DFT results

compound & system & theory & remark & result \\
\hline
Sc on Hf's site near the interface of amorphous HfO2 on amorphous InGaZn4O7 & 0.7 Å into the amorphous HfO2 from interface 1, at a site bonded to 5 O & TASK & one site in one model; a metastable level in HSE06; the same calculation in HSE06 missed its lab check & transition level above valence band of amorphous InGaZn4O7 (0/-1) 0.51 eV \\
C_i near the a-Al$_2$O$_3$/a-InGaZn$_4$O$_7$ interface & on the amorphous InGaZn$_4$O$_7$ side of interface 1 at 1.8 Å, 3 O neighbours in the +4 state and 1 O + 2 Zn in the 0 state & DFT-HSE06 & one site in one model; one charge is only metastable; the glass itself may hold the carrier; not converged with the cell's size; its depth differs with its charge; this method missed its lab check & transition level above valence band of amorphous InGaZn4O7 (+4/+3) 3.23 eV; transition level below conduction band of amorphous InGaZn4O7 (+4/+3) -0.76 eV; transition level above valence band of amorphous Al2O3 (+4/+3) 3.04 eV; transition level below conduction band of amorphous Al2O3 (+4/+3) 2.40 eV \\